With detailed balance with unit sticking on rev-vdW-DF2, we obtain for the cyclo-CH2CH2CH2CH2CH2CH2 adsorption structure on Mo(321) (remark: this method missed its lab check on binding energies) a log10 of the rate constant for desorption in s⁻¹ at 200 °C of 8.6, a log10 of the rate constant for desorption in s⁻¹ at 300 °C of 9.8 and a log10 of the rate constant for desorption in s⁻¹ at 400 °C of 10.6. Calculations on CH2NH adsorbed on Ru(10-15) with detailed balance with unit sticking on rev-vdW-DF2 (remark: this method missed its lab check on binding energies) yield a log10 of the rate constant for desorption in s⁻¹ at 200 °C of -7.0, a log10 of the rate constant for desorption in s⁻¹ at 300 °C of -2.8 and a log10 of the rate constant for desorption in s⁻¹ at 400 °C of 0.1.